Calculated properties

| crystal | case | theory | remark | segregation energy relative to a substitutional site in bulk IrAl (negative = favorable segregation) [eV] |
|---|---|---|---|---|
| S_Ir at the Σ3 (111)[1-10] STGB in CsCl-type IrAl | substitutional at the most compressed Ir site, one solute per 0.62 nm² | r²SCAN | not checked against measurements; the solute relaxes over 1 Å off that site | -1.36 |